crystal	space group	case	method	result
MgVSi$_2$O$_6$	#15	double counting: following, bands: r2scan, kelvin: 600	r2SCAN+DMFT at 600 K, paramagnetic	paramagnetic bandgap E$_g$ calculated with DMFT 3.7 eV; largest dynamically screened local magnetic moment along a single axis in the paramagnetic phase (DMFT) 2.97 Bohr magnetons; maximum instantaneous local moment along a single axis (DMFT) 3.02 Bohr magnetons
BaZrSeS2	Pnma	-	r2SCAN+rVV10	formation energy -2.09 eV/atom
Si$_2$Sb$_3$	#187	-	r2SCAN+rVV10	net spin moment 0.00 μB per atom
MgSe (magnesium selenide)	#140	-	DD-RSH-CAM with spin-orbit coupling	calculated E$_g$^dir − E$_g$ (DD-RSH-CAM) 0.16 eV
Bi$_6$TcO$_{12}$	#2	-	DFT-r2SCAN	maximum local moment m$_{max}$ 0.49 Bohr magnetons; μ$_{0M}$ 0.00 T; magnetic energy difference ΔE = E$_{other}$ − E$_{FM}$ (lowest-energy other order) -15.9 meV per magnetic atom
Zr$_2$Re$_3$Zn	#194	-	DFT-r2SCAN	formation energy -0.39 eV/atom
CoIr$_2$S$_5$	#2	-	r2SCAN+rVV10	V/N 15.0 Å³/atom
Mn$_3$InGaAs$_4$	#6	-	r2SCAN+rVV10	V/N 19.5 Å³/atom
Ti2MnAl	F-43m	-	DFT-r2SCAN	net spin moment 0.00 μB per atom
LiMgNbO$_4$	#91	-	DFT-r2SCAN	V/N 11.2 Å³/atom
HfFeSi$_3$	#20	-	DFT-r2SCAN	maximum local moment m$_{max}$ 0.59 Bohr magnetons; μ$_{0M}$ 0.00 T; absolute DOS spin polarization at E$_F$ 0.00 %; magnetic energy difference ΔE = E$_{other}$ − E$_{FM}$ (lowest-energy other order) -5 meV per magnetic atom
InTaS4	P21/c	-	r2SCAN+rVV10	V/N 21.5 Å³/atom
CaAg$_4$O$_3$	#1	-	DFT-r2SCAN	density 6.78 g/cc; decomposition energy ΔE$_d$ (compound minus competing phases) 53 meV per atom; crystal binding energy relative to isolated atoms 3.64 eV/atom; DOS at the Fermi level 0.09 per eV per atom
ZnGeO$_2$	#29	-	DFT-r2SCAN	density 4.95 g/cc; decomposition energy ΔE$_d$ (compound minus competing phases) 49 meV per atom; crystal binding energy relative to isolated atoms 4.24 eV/atom
GaTaO$_2$	#25	-	DFT-r2SCAN	net spin moment 0.00 μB per atom
SrCaAlAsO$_6$	#8	-	DFT-r2SCAN	formation energy -2.69 eV/atom
IrSe$_3$ (iridium triselenide)	#2	treated as non-magnetic	r2SCAN+rVV10	V/N 20.0 Å³/atom
CsKFe2VO5(PO4)	C2/m	-	r2SCAN+U	net spin moment 0.00 μB per atom
ordered Mg$_{0.25}$Cd$_{0.25}$Zn$_{0.5}$O	#121	-	DFT-r2SCAN	density 5.38 g/cc; decomposition energy ΔE$_d$ (compound minus competing phases) 71 meV per atom; crystal binding energy relative to isolated atoms 3.93 eV/atom
TiGe$_3$	#63	-	DFT-r2SCAN	formation energy -0.23 eV/atom
Sc3InN4	P4/nmm	-	DFT-r2SCAN	V/N 11.7 Å³/atom
Tl2Se3	R-3m	-	r2SCAN+rVV10	formation energy -0.18 eV/atom
CaMnGeO5	C2/c	-	DFT-r2SCAN	density 4.52 g/cc; decomposition energy ΔE$_d$ (compound minus competing phases) 9 meV per atom; crystal binding energy relative to isolated atoms 5.27 eV/atom
Mo$_2$FeRu$_2$Si	#187	-	DFT-r2SCAN	V/N 14.0 Å³/atom